According to PBEsol, rhombohedral potassium niobate ((101̄0) plane strained biaxially by +1%) has a static εr of 84. When unstrained KNbO3 (Amm2) is measured, the static permittivity is 700 (293 K, approximate value).

At the SevenNet-0 (machine-learned potential) level, Sr₆CSCl₆ (P4/mmm, #123) shows an enthalpy of formation of -1.9 eV per atom.

At the PBEsol level, Mn2Fe3Ge (P63/mmc) shows a net magnetic moment μ of 1.7 μB per atom.

At the PBEsol+DMFT level, TiMnRh₂ (P4/mmm, #123) (lattice fixed to that of TiMnCo₂) shows a largest long-lived d-shell local moment in the paramagnetic state of 3.446 μ_B and a largest instantaneous d-shell moment m_inst of 3.624 μ_B.